When a surface Si atom (bonded to 3 Si, and to O of the adsorbate; 0.4 Å below the adsorbate-free surface's top heavy atom) beside reacted CF3COOH (split into C2F3O2 (on Si) and H (on Si)) on bare Si(100) slab with p(2×2) dimer buckling (θ = 0.85 nm⁻²) is calculated with HSE06 ΔSCF on r²SCAN+rVV10 geometries (remark: other products may be lower), the Si 2p3/2 core-level binding energy (CLBE, from the surface's pre-adsorption vacuum level, aligned to one measured peak) is 104.92 eV and the Si 2p3/2 CLS relative to the substrate component is 0.63 eV. We ran RPBE ΔSCF on r²SCAN+rVV10 geometries on a surface Si atom (bonded to 4 Ni and Si, and to F of the adsorbate; 0.1 Å above the adsorbate-free surface's top heavy atom) beside reacted CH2F2 (split into CH2F (on Si) and F (on Si)) on NiSi(010) (clean surface, Pnma indexing, b = shortest axis) (θ = 0.89 nm⁻²) (remark: its lab check passed, but had no case like this; the thin slab distorts; the surface is metastable, as it has a lower form; other products may be lower) and found that its binding energy E$_b$ of the silicon 2p3/2 level with respect to the Fermi energy after calibration to one experimental line is 100.10 eV and its Si 2p3/2 CLS relative to the substrate component is 0.42 eV. When a surface Si atom (bonded to 3 O, and to Al of the adsorbate; 1.7 Å below the adsorbate-free surface's top heavy atom) beside reacted AlCl (turned into AlClHO (with OH from the slab, on O and Si)) on (101) surface of α-cristobalite SiO$_2$ with a single-silanol density of 4.9 nm⁻² (θ = 0.61 nm⁻²) is calculated with PBEsol ΔSCF on r²SCAN+rVV10 geometries (remark: its lab check passed, but had no case like this; other products may be lower), the Si 2p3/2 core-level binding energy (CLBE, from the surface's pre-adsorption vacuum level, aligned to one measured peak) is 107.35 eV and the Si 2p3/2 CLS relative to the substrate component is -1.05 eV. We ran r²SCAN ΔSCF on r²SCAN+rVV10 geometries on a surface Si atom (bonded to 3 Co and 2 Si, and to B of the adsorbate; level with the adsorbate-free surface's top heavy atom) beside reacted B2H6 (split into B2H5 (on Co and Si) and H (on Co)) on bare CoSi2(111), ending in a Si-Co-Si trilayer (coverage 0.91 per nm²) (remark: its lab check passed, but had no case like this; other products may be lower) and found that its binding energy E$_b$ of the silicon 2p3/2 level with respect to the Fermi energy after calibration to one experimental line is 98.85 eV, its Si 2p3/2 CLS relative to the substrate component is -0.54 eV, its Si 2p3/2 initial-state shift vs. the substrate line is -0.52 eV and its final-state contribution to the Si 2p3/2 core-level shift relative to the substrate peak is -0.02 eV.